Computed values

## NiGaAlO₄ [No. 74]
DFT (PBEsol) results
remark: not the ground state
maximum local spin moment: 1.550 μ_B

## BeHgS2 [I-42d], (110) surface, 5.8 Å film
PBEsol+D3(BJ) results
computed VBM–CBM gap: 2.19 eV

## (100) Cs₂NbSeCl₅ surface [No. 107], 3.6 Å film
HSE06 hybrid DFT results
surface formation energy: 0.10 J m-2

## (010) AuCuSn₃ surface [No. 2], 13.8 Å film
HSEsol results
computed VBM–CBM gap: 0.00 eV

## Nb₃Al₅ [No. 123], Pb dopant on an Al site (Pb_Al) (next to 6 Al and 6 Nb), 1 in 20
r2SCAN+SOC results
DOS near EF (about ±0.4 eV): 0.432 states/eV per atom

## Na2ScSbTe4 [P2/m], Pb substituting for Sb, 1 in 4
SCAN+rVV10 results
remark: doubtful: it includes the strain energy of another functional's geometry
substitution energy: 0.00 eV

## (11-20) Ti₄InC₂P surface [No. 187], 4.7 Å film
DFT-LDA results
work function: 4.15 eV

## Ti₈SiC₃ [No. 166], Zr dopant on a Ti site (Zr_Ti) (3-fold site), 1 in 16
MS-B86bl results
DOS near EF (about ±0.4 eV): 0.662 states/eV per atom

## (100) NiSi₂P₃ surface [No. 44], 7.0 Å film
WC results
remark: doubtful
DOS near EF (about ±0.2 eV): 0.259 states/eV per atom

## (001) La₃PSe₂ surface [No. 71], 6.4 Å film
HSEsol results
DOS near EF (about ±0.2 eV): 0.287 states/eV per atom

## TiWMn₄ [No. 216], neutral H interstitial (Hᵢ), 24-atom cell, from the pure elements
MS-B86bl results
remark: doubtful: it includes the strain energy of another functional's geometry
E_form: 0.48 eV

## MgCdSeTe [No. 9], neutral Se vacancy defect (Vac_Se), 32-atom cell
HSE06 hybrid DFT results
computed widest DOS gap near the Fermi level EF: 2.204 eV
computed energy of the lowest unoccupied state relative to the highest occupied state: 2.204 eV

## Fe₃Co₃Pt₂Ni₂ [No. 99]
HSE06 hybrid DFT results
net magnetic moment μ: 1.77 μ_B/atom

## SnSiTe₃ [No. 162]
PET-OMAD-S (machine-learned potential) results
remark: doubtful: it includes the strain energy of another functional's geometry
ΔHf: -0.14 eV per atom

## (101) Hg₂SiS₄ surface [No. 121], 10.1 Å film
HSE06 hybrid DFT results
computed direct gap Eg,dir: 3.110 eV

## CdHg₂S₂Se [No. 36]
Stillinger-Weber (force field) results
lowest q = 0 optical phonon frequency ν_opt (minus sign if imaginary): 59.59 1/cm